Crystal, Symmetry, System, measured, Method, Remark, Surface energy [J/m2]
Cu, Fm-3m, "(111) surface, 10.3 Å film", Cu (Fm-3m): mean surface energy = 1.78 J/m², EAM (force field), -, 1.18
W2C, Pbcn, "(001) surface, 5.2 Å film", -, PET-OMat-S (machine-learned potential), -, 2.98
(001) bcc In surface, -, 13.3 Å thin film, "In (I4/mmm): mean surface energy = 0.674 J/m² (high temperature, near melting point)", PET-OMat-S (machine-learned potential), -, 0.40
rock-salt SrS, Fm-3m, "(110) surface, 12.8 Å film", -, DFT (PBEsol), doubtful: it includes the strain energy of another functional's geometry, 0.88
(110) AlFe3 surface, No. 225, 4.1 Å thin film, -, SevenNet-l3i5 (machine-learned potential), -, 1.87
(010) ordered In0.25Ga0.75As0.75Sb0.25 surface, No. 8, 10.4 Å thin film, -, PET-OMAD-S (machine-learned potential), -, 0.52
(010) ordered In0.6Al0.4P0.6As0.4 surface, No. 8, 8.2 Å thin film, -, PET-OMat-S (machine-learned potential), -, 0.59
(010) monoclinic O2Zr surface, No. 14, 5.2 Å thin film, "O2Zr (monoclinic, P21/c): mean surface energy = 1.9 J/m² (surface enthalpy, derived from experimental data)", DFT (PBEsol), -, 2.42
(001) ullmannite NiSSb surface, -, 8.8 Å thin film, -, DFT (PBE), doubtful: it includes the strain energy of another functional's geometry, 0.49
RuB2, Pmmn, "(100) surface, 7.1 Å film", -, PET-OMAD-S (machine-learned potential), -, 2.78
ScInN2, C2/m, "(010) surface, 6.5 Å film", -, DFT (r2SCAN), -, 2.20
(10-11) 3R-CaSi2 surface, No. 166, 19.4 Å thin film, -, DFT (PBEsol), -, 1.03